First-principles data

We ran r2SCAN-D4//ωB97X-D3(BJ) on the gas-phase oxidative addition IrCl3 + SiH4 → IrH(SiH3)Cl3 (remark: the same calculation in ωB97M-V missed its lab check on activation energies; spin-contaminated; a lower saddle may exist; strong spin-orbit coupling is left out) and found that its enthalpy of the singlet transition state for step 1 of 2 relative to the separated reactants at 298 K is 20.0 kJ mol⁻¹.
When the gas-phase addition MoO2F2 + HCHO → Mo(HCOO)(OH)F2 is calculated with r2SCAN-D4//ωB97X-D3(BJ) (remark: not checked against measurements), the enthalpy of the transition state at 298 K relative to the separated reactants for step 2 of 2 on the triplet pathway is 232.9 kJ mol⁻¹.
When the gas-phase ligand exchange HfI4 + Al(CH3)3 → Hf(CH3)I3 + Al(CH3)2I is calculated with PW6B95-D3(BJ)//ωB97X-D3(BJ) (remark: not checked against measurements; a lower saddle may exist; one step's saddle wasn't found in DFT), the enthalpy of the singlet transition state for step 2 of 2 relative to the separated reactants at 298 K is -2.4 kJ mol⁻¹.
When the metathesis reaction Rh(CH2CHCH2)(CO)2 + Al(CH3)3 → Rh(CH3)(CO)2 + Al(CH2CHCH2)(CH3)2 in the gas phase is calculated with ωB97M-V//ωB97X-D3(BJ) (remark: not checked against measurements), the enthalpy of the singlet transition state for step 1 of 2 relative to the separated reactants at 298 K is 27.4 kJ mol⁻¹.